With RPBE ΔSCF on r2SCAN+rVV10 geometries, we obtain for a surface Ir atom (bonded to H and 9 Ir; 1.2 Å below the adsorbate-free surface's top heavy atom) beside reacted pyridine (split into C5H4N (on Ir and O) and H (on Ir)) on Ir(111), with a quarter layer of O in fcc hollows (2×2) (coverage 0.98 per nm²) (remark: its lab check passed, but had no case like this; other products may be lower) an Ir 4f7/2 core-electron binding energy (CEBE) from E_F on a scale anchored to one measured line of 60.66 eV and an Ir 4f7/2 CLS relative to the substrate component of -0.15 eV.